DFT results

| compound | system | theory | remark | result |
|---|---|---|---|---|
| CH$_3$CF$_2$⁻ formation by electron attachment to gas-phase CH$_3$CF$_3$ with loss of a neutral fluorine atom | parent molecule: 1,1,1-trifluoroethane | ωB97M-V//ωB97X-D3(BJ) | not checked against measurements | thermochemical threshold energy at 0 K 4.72 eV |
| melt-quenched amorphous InGaZnO$_4$ (quench rate 3 K/ps) | O atom (bonded to 3 In and 1 Ga; 2.82 Å from the defect) at an O vacancy (charge 0; the missing O was bonded to 3 In and 1 Zn; nearest metals Zn at 1.7 Å, In at 1.8 Å, In at 2.6 Å, In at 3.1 Å and In at 3.3 Å) | r²SCAN | such values missed their lab check; a learned potential made the glass | quadrupole coupling C_Q of ¹⁷O -3.66 MHz; field-gradient asymmetry η 0.04 |
| hydrogen-passivated silicon (110) surface | reaction SiCl2(g) + H* → SiHCl2* (insertion in a surface bond) at a surface Si atom, 1.25 nm² cell | ωB97M-V//r²SCAN+rVV10 | not checked against measurements | adsorption energy before reaction (negative if bound) -0.38 eV; reaction energy (from the separated reactants to the product) -1.70 eV |
| Sc-substituted GaN(0001) (one Sc at the closest equivalent top-layer position with no bond to the reaction site, surface otherwise H-covered) | reaction NH2* + H* → NH3(g) (recombinative desorption) at two neighbouring top atoms (Ga-NH2 and Ga-H), H on three top atoms in four, 1.05 nm² cell | rev-vdW-DF2//r²SCAN+rVV10 | not checked against measurements; the surface rearranged as it relaxed | reaction energy (to the separated products) 2.63 eV; reaction energy (to the adsorbed products, before desorption) 1.73 eV; desorption energy of the gaseous product 0.89 eV |